Computed values

crystal, space group, case, functional, remark, result
C, Fd-3m, "interstitial C, charge +1, D2 but nearly D2d symmetry", DFT (r2SCAN), -, smallest bond length r(C–C) in the defect center 1.280 Å; net integrated spin magnetization 1 μB
out-diffusion of chlorine at the (100) face of copper, -, "1.7 Cl nm⁻², emergence from the most stable subsurface site (2.15–4.3 Å deep) to the most stable surface site", BEEF-vdW + harmonic transition-state theory on rescaled rev-vdW-DF2 geometries and vibrations, "not checked against measurements; metastable, as a structure with a displaced host atom lies over 1 eV lower; a lower route may have been missed; the saddle leads to a state with a displaced host atom", rate constant at 200 °C expressed as log₁₀(k/s⁻¹) 11.9; rate constant at 300 °C expressed as log₁₀(k/s⁻¹) 12.1; rate constant at 400 °C expressed as log₁₀(k/s⁻¹) 12.2
decomposition of Ni(CH₂CHCH₂)₂* to Ni(CH₂CHCH₂)(CH₂CHCH)* + H* over Ni/Si-terminated NiSi(111) in the presence of coadsorbed CH₃ (5.2 nm⁻²), -, surface cell area 1.16 nm², optB88-vdW//rev-vdW-DF2, "the same calculation in rev-vdW-DF2 missed its lab check on clean surfaces' barriers; the surface itself rearranges; the layer rearranges into a higher form than its reference, and a lower one may exist", reaction barrier measured from the adsorbed reactant 1.62 eV; saddle-point energy with respect to the gaseous reactant 0.97 eV
SiH₂CH₃ adsorbed on the CH₂CHCH₂-precovered Si-terminated CoSi₂(111) surface (6.3 CH₂CHCH₂/nm²), -, surface cell area 1.12 nm², optB88-vdW//rev-vdW-DF2, "the same calculation in rev-vdW-DF2 missed its lab check on clean surfaces; the surface itself rearranges; the layer rearranges into a higher form than its reference, and a lower one may exist; the search may have missed a lower arrangement of the layer", "E_form (ref. CH₄(g), SiH₄(g), H₂(g)) 0.48 eV; adsorption energy difference from the bare surface (positive if weaker) 1.06 eV"
diffusion of Ag along the (101̄2)[12̄10] symmetric tilt GB in hcp Ru, -, -, RPBE, the same calculation in r2SCAN missed its lab check, "segregation energy from the Ru lattice interior, most stable bulk site as reference (negative = stable segregation) -0.62 eV"
B on Si's site with added H near the interface of SiO2 on Si0.75Ge0.25(001) strained to Si, -, "depth in Si₀.₇₅Ge₀.₂₅ = 3.5 Å, relative to interface 1", DFT (r2SCAN), one site in one model; one charge is only metastable; the same calculation in HSE06 missed its lab check, 0/-1 trap level above the Si₀.₇₅Ge₀.₂₅ valence band edge 0.76 eV
SrTiO₃ (amorphous), -, "reaction Ti-O + HCl → Ti-Cl + H-O of one molecule with one Ti-O bond, at a representative 1.83 Å Ti–O bond, attacked Ti coordinated by 5 O, leaving O by 2 Ti and 2 Sr at 90°, 94° and 129° to the bond", PBE0-D3(BJ) on r2SCAN+rVV10 geometries, the same calculation in r2SCAN+rVV10 missed its lab check on reaction energies; a learned potential made the glass; other bonds change too; the search is unsure in glasses with a metal; the molecule falls apart with no barrier; the attacked bond doesn't fully break, overall reaction energy from the free gas molecule and guest-free glass to the product (negative if downhill) 0.18 eV
cell of 16 SrO formula units in the NaCl structure with 4 Ba substituting for Sr, -, "one SQS supercell, lattice and ions fully relaxed", HSE06 on r2SCAN+rVV10 geometries, not checked against measurements, mixing energy relative to 0.75 rock-salt SrO + 0.25 rock-salt BaO 43.0 meV per formula unit
the reactant complex of the gas-phase ligand exchange AlH(C2H5)(CH3) + Zn(C2H5)2 → AlH(C2H5)2 + Zn(C2H5)(CH3), -, singlet, PW6B95-D3(BJ)//ωB97X-D3(BJ), not checked against measurements, "H_rel (298 K, separated reactants as zero) -95.6 kJ/mol"
chlorinated m-HfO₂(1̄11) with 2.3 terminal Cl and 6.9 bridging Cl per nm², -, "recoil ejection of HfCl from the surface, one trajectory at a recoil energy of 15.58 eV, collective outward-normal kick to HfCl including bridging ligands, 6 Hf-O, 1 Hf-Cl and 1 Cl-Hf surface bonds, Hf 2.88 Å below the highest atom, 1.31 nm² cell, 0 K, departing species defined as the kicked atoms and any ligands hanging on them, excluding any that split off", r2SCAN molecular dynamics, "may be off, as the trajectory didn't conserve energy well", kinetic energy associated with the fragment's normal velocity at 137.69 fs 3.01 eV; kinetic energy associated with the fragment's normal velocity at 167.68 fs 2.44 eV; kinetic energy associated with the fragment's normal velocity at 203.68 fs 2.52 eV; kinetic energy associated with the fragment's normal velocity at 236.68 fs 2.41 eV; kinetic energy associated with the fragment's normal velocity at 272.68 fs 2.10 eV; kinetic energy associated with the fragment's normal velocity at 308.68 fs 2.12 eV
HfC, "Fm3̄m, cubic", tantalum hopping between interstitial positions, DFT (r2SCAN), -, Bader atomic charge of tantalum in the transition-state configuration 1.25 e; magnetic moment of Ta at the transition state 0 μB; saddle-point relaxation volume 29.4 Å³; minimum Ta-C distance at the transition state 1.98 Å; minimum Ta-Hf distance at the transition state 2.29 Å
ZnSe (F-43m) at 6.25% Sb occupancy of the Se site (1.4×10²¹ Sb atoms per cm³), -, "periodically repeated neutral dopants, lattice constants fixed at the undoped r2SCAN values, no SOC", DFT (r2SCAN), not checked against measurements; its carriers are neither clearly free nor bound; the valence band edge is ill-defined, calculated VBM-referenced mean energy of the in-gap impurity band (IB) 0.27 eV; calculated lower edge of the in-gap impurity band relative to the VBM 0.00 eV; calculated in-gap impurity band maximum above the valence band edge 0.52 eV; in-gap impurity band (IB) occupancy 76 %; weight of the in-gap impurity states on the Sb site 36 %; combined contribution of the sites adjacent to the Sb dopant to the in-gap defect band 17 %